DFT results

Au_2 on clean InP(110), most stable configuration found, no reaction with the surface; r2SCAN+rVV10 (remark: this method missed its lab check); binding energy per atom against isolated adatoms (positive if bound) 0.55 eV; energy to detach one atom as an isolated adatom 1.10 eV; energy per atom relative to the bulk metal 0.65 eV; binding energy per atom against free atoms (positive if bound) 3.16 eV
Nb6 cluster adsorbed on the bare theta-TaN(0001) surface with Ta termination, most stable configuration found, no reaction with the surface; r2SCAN+rVV10 (remark: this method missed its lab check; a larger cell may hold a lower, longer shape; the program warned about an electronic state; the slab's magnetism may be an artefact); binding energy per atom against isolated adatoms (positive if bound) 0.36 eV; energy to detach one atom as an isolated adatom 0.47 eV; energy per atom relative to the bulk metal 0.26 eV; binding energy per atom against free atoms (positive if bound) 6.50 eV; energy to split into adsorbed clusters of 4 and 2 atoms 0.31 eV; energy to split into adsorbed clusters of 3 and 3 atoms 0.76 eV
a 4-atom Al cluster on bare Si(100), with buckled dimers (p(2×2)), lowest form found, unreacted with the surface; HSE06+D3(BJ)//r2SCAN+rVV10 (remark: the same calculation in r2SCAN+rVV10 missed its lab check); binding energy per atom against isolated adatoms (positive if bound) 0.55 eV; energy to split into adsorbed clusters of 2 and 2 atoms -0.46 eV
Rh_6 on OH-covered monoclinic HfO₂(1̄11) (terminal OH: 2.3 nm⁻², bridging OH: 2.3 nm⁻²), most stable configuration found, no reaction with the surface; rev-vdW-DF2 (remark: the same calculation in r2SCAN+rVV10 missed its lab check; may include a change of the surface itself); binding energy per atom against isolated adatoms (positive if bound) 1.02 eV; energy to detach one atom as an isolated adatom 1.54 eV
a 4-atom W cluster on bare NiAl(110), lowest form found, unreacted with the surface; r2SCAN+rVV10 (remark: this method missed its lab check); binding energy per atom against isolated adatoms (positive if bound) 1.77 eV; energy to detach one atom as an isolated adatom 2.71 eV; energy per atom relative to the bulk metal 2.37 eV; binding energy per atom against free atoms (positive if bound) 5.98 eV; energy to split into adsorbed clusters of 2 and 2 atoms 3.88 eV
a 6-atom Ti cluster on bare rutile TiO2(110), lowest form found, unreacted with the surface; rev-vdW-DF2 (remark: the same calculation in r2SCAN+rVV10 missed its lab check; the intact adatom is only metastable; a larger cell may hold a lower, longer shape; rests on an intact structure that is metastable against reacting with the surface; depends on the slab's thickness); binding energy per atom against isolated adatoms (positive if bound) -0.64 eV
2-atom Rh cluster on the clean TiSi₂ (C54) (001) surface, putative ground state, reactive adsorption included; GGA-PBEsol (remark: the same calculation in r2SCAN+rVV10 missed its lab check; may include a change of the surface itself; it reacts with the surface, and a lower structure may well be missing; the thin slab distorts; the surface is metastable, as it has a lower form); binding energy per atom against isolated adatoms (positive if bound) 0.32 eV; energy per atom relative to the bulk metal -1.59 eV; binding energy per atom against free atoms (positive if bound) 8.27 eV